Simulation summary

formula	symmetry	theory	result
CoMoNi$_6$	Amm2, No. 38	r²SCAN	abs(C$_Q$) for Co 6.28 MHz; highest nuclear quadrupole resonance frequency of cobalt 1.34 MHz
NiSiSr	Pnma, No. 62	r²SCAN	abs(C$_Q$) for Ni 12.4 MHz; highest nuclear quadrupole resonance frequency of nickel 6.71 MHz; main component V$_{zz}$ of the EFG tensor at Si -4.93 ×10²¹ V/m²; EFG asymmetry (Si) 0.81
Cu$_2$KLiTe$_2$	C2/m, No. 12	r²SCAN	abs(C$_Q$) for Li 0.062 MHz; highest nuclear quadrupole resonance frequency of lithium 0.034 MHz
C$_{15}$H$_7$F$_3$N$_2$OS	P$\bar{1}$, No. 2	r2SCAN+rVV10	abs(C$_Q$) for S 47.8 MHz; highest nuclear quadrupole resonance frequency of sulfur 25.4 MHz
CsNaHgTe2	I-4m2	r2SCAN+rVV10	abs(C$_Q$) for Na 0.636 MHz; highest nuclear quadrupole resonance frequency of sodium 0.318 MHz; main component V$_{zz}$ of the EFG tensor at Te -38.3 ×10²¹ V/m²; EFG asymmetry (Te) 0.65
L12 GeMn$_3$	-	r²SCAN	abs(C$_Q$) for Ge 3.13 MHz; highest nuclear quadrupole resonance frequency of germanium 0.522 MHz
GdOS	Cmce	r²SCAN	abs(C$_Q$) for O 0.580 MHz; highest nuclear quadrupole resonance frequency of oxygen 0.157 MHz; main component V$_{zz}$ of the EFG tensor at S 25.2 ×10²¹ V/m²; EFG asymmetry (S) 0.05; abs(C$_Q$) for S 42.3 MHz; highest nuclear quadrupole resonance frequency of sulfur 21.2 MHz
Al$_2$BrITe$_2$	Cm, No. 8	r2SCAN+rVV10	abs(C$_Q$) for Br 230 MHz; highest nuclear quadrupole resonance frequency of bromine 115 MHz
infinite-layer CuO$_2$Sr	P4/mmm, No. 123	r²SCAN	abs(C$_Q$) for Cu 4.29 MHz; highest nuclear quadrupole resonance frequency of copper 2.14 MHz; main component V$_{zz}$ of the EFG tensor at O 13.0 ×10²¹ V/m²; EFG asymmetry (O) 0.50; abs(C$_Q$) for O 8.04 MHz; highest nuclear quadrupole resonance frequency of oxygen 2.31 MHz
HfP$_2$Zr$_2$	P4/mbm, No. 127	r²SCAN	abs(C$_Q$) for Zr 16.7 MHz; highest nuclear quadrupole resonance frequency of zirconium 4.97 MHz; main component V$_{zz}$ of the EFG tensor at P 2.26 ×10²¹ V/m²; EFG asymmetry (P) 0.14
Ba2CuZn3Sn4	P-4m2	r²SCAN	abs(C$_Q$) for Cu 7.38 MHz; highest nuclear quadrupole resonance frequency of copper 3.69 MHz
cesium hexachlorotantalate (CsTaCl$_6$)	C2/c, No. 15	r2SCAN+rVV10	abs(C$_Q$) for Ta 90.4 MHz; highest nuclear quadrupole resonance frequency of tantalum 19.0 MHz